We ran r2SCAN+D4 on Si₆As₈Se₃ [P31m, no. 157] and found that its formation energy is -0.10 eV per atom.
We ran HSEsol on RbLiMg₅Zn₂Te₈ [Cm, no. 8] and found that its static dielectric constant is 6.5.
In experiments on AlAs (F-43m), the smallest direct gap is 3.02 eV and the density is 3.79 g/cm³ (298 K). In experiments on AlAs (zincblende, F-43m), the band gap is 2.13 eV (300 K, indirect). We ran HSEsol on wurtzite AlAs [P63mc] and found that its theoretical least direct gap is 2.50 eV, its theoretical band gap with spin-orbit coupling is 2.22 eV, its density is 3.75 g/cm³ and its energy above competing phases is 5 meV/atom.
We ran AMSET without the carriers' screening of phonons (r2SCAN's bands fitted to HSE06's, with spin-orbit coupling) on tungsten(IV) selenide [P6₃/mmc, no. 194] (temperature: 600, bands: hse06, carriers: holes, doping: 19) and found that its share of polar phonons in the pure crystal's scattering of holes at 600 K is 35 %, its rate at which polar phonons scatter holes in the pure crystal at 600 K is 3.3 per ps and its Seebeck coefficient with 10¹⁹ holes per cm³ at 600 K by AMSET is 383 μV/K.
When Zr₂MoTc [Fm-3m, no. 225] is calculated with GGA-PBEsol, the magnetic moment is 0.00 μB per atom.
When ScPtZn [Cmcm] is calculated with GGA-PBEsol, the phonon-limited resistivity at 300 K is 14.2 μΩ cm.
We ran first-order quasi-harmonic phonons in HSE06 (with r2SCAN's k-mesh correction) on La2YSi6N11 [P4bm] and found that its volume at 300 K with vibrations by HSE06 is 12.36 Å³ per atom and its share of the positive part of the expansion at 300 K that modes with a negative Grüneisen parameter cancel, by HSE06 is 4 %.
When CdGa4Bi4S [R3m] is calculated with Meep, on r2SCAN+rVV10, the contrast of the mask's dense lines is 92.6 % and the mask's difference in best focus between two pitches is 14.0 nm.
We ran r²SCAN on the (110) surface plane of cubic thulium dihydride and found that its surface energy is 1.24 J/m².
When CrVF₄ [C2/m, no. 12] is calculated with r2SCAN+U, the shear modulus is 28 GPa and the Young's modulus is 75 GPa.
When the (221) surface plane of gold dioxide [P4₂/mnm, no. 136] is calculated with r²SCAN, the surface energy is 0.87 J/m².
When Sc₂O₂Te [C2/c, no. 15] is calculated with r²SCAN, the volume is 17.0 Å³ per atom.
We ran HSE on Cd4Sb3As [Pc] and found that its theoretical least direct gap is 0.47 eV.
When the (130) surface plane of BaAg₈ [Cmmm, no. 65] is calculated with r²SCAN, the surface energy is 0.74 J/m².
We ran HSE on aluminium monotelluride [P6₃/mmc, no. 194] and found that its theoretical least direct gap is 2.47 eV and its theoretical band gap with spin-orbit coupling is 1.39 eV.
When the (010) surface plane of NiNbVO₆ [C2/m, no. 12] is calculated with r²SCAN, the surface energy is 0.79 J/m².